Calculated properties

At the transition-state theory on r²SCAN+rVV10 level, MoO2Cl2 adsorbed on a full inhibitor layer of aniline (bound by aniline + OH* → C6H6N* + H2O; 2.7 per nm²), less one molecule per cell, on amorphous MoO3 with an OH density of 4.1 nm⁻², as a model of native Mo oxide (in-plane cell area 1.46 nm², pressure of the gas 10 Pa) (remark: not checked against measurements; a structure isn't fully relaxed; one patch of a glass that a learned potential made; with estimated vibrations) shows a lg θeq for molecular adsorption at 400 °C, with no reactions considered of -5.0.